* CrGa<sub>2</sub> (P4/mmm, No. 123): r2SCAN (remark: With all its spins parallel, the crystal lies 187 meV per spin above this order in r2SCAN, which is far more than in the model. So its spins don't follow the model, and none of these values can be relied on) mean atomic spin moment of chromium including its induced spin density 2.26 μ_B
* C<sub>10</sub>H<sub>20</sub>MnO<sub>12</sub> (P-1, No. 2): r2SCAN+U+rVV10 mean atomic spin moment of manganese including its induced spin density 5 μ_B
* F<sub>4</sub>LiNi (C2/m, No. 12): r2SCAN+U mean atomic spin moment of nickel including its induced spin density 1 μ_B
* PdSnTi<sub>2</sub> (I4/mmm, No. 139): r2SCAN mean atomic spin moment of titanium including its induced spin density 1.08 μ_B
* F<sub>6</sub>Li<sub>2</sub>MgV (R3, No. 146): r2SCAN+U mean atomic spin moment of vanadium including its induced spin density 3 μ_B
* CrO<sub>6</sub>TiY (Cc, No. 9): r2SCAN+U mean atomic spin moment of chromium including its induced spin density 1 μ_B
* Ba3FeO5 (Fmmm): r2SCAN mean atomic spin moment of iron including its induced spin density 3.98 μ_B
* Ru2BrCl5 (Pmmn): r2SCAN mean atomic spin moment of ruthenium including its induced spin density 0.31 μ_B